Computed values

optB86b-vdW gives orthorhombic GaTeI (Pnnm, no. 58) a density of 5.20 g/cm³ and an energy above competing phases of -23 meV/atom. As measured, GaTeI (phase not stated) has a density of 4.75 g/cm³.